Calculated properties

Compound, Symmetry, System, Method, Result
tetragonal YAuCuSi2, "I-4m2, no. 119", -, PET-OMAD-S (machine-learned potential), formation energy -0.67 eV per atom
orthorhombic TaNbCN, "Pmm2, no. 25", -, DFT-PBEsol, phonon-limited resistivity at 300 K 20.6 μΩ cm
rhombohedral Sc2TeSe, "R-3m, no. 166", -, PET-OMat-S (machine-learned potential), bulk modulus 70 GPa
hexagonal ScInSe2, "P6_3/mmc, no. 194", -, DFT (r2SCAN), volume 25.4 Å³ per atom
hexagonal SrCd2Al3, "P6/mmm, no. 191", -, DFT (LDA), volume 21.1 Å³ per atom
rhombohedral Ga4PBi2Sb, "R3m, no. 160", -, DFT-PBEsol, calculated band gap 0.00 eV
hexagonal SrCdSi, "P6_3/mmc, no. 194", -, DFT-PBEsol, formation energy -0.39 eV per atom
orthorhombic Rb2PdOSe, "Imm2, no. 44", +5.4% shear strain between [010] and [001], DFT (r2SCAN), energy relative to the unstrained cell 1.337 meV/atom; shear stress 0.327 GPa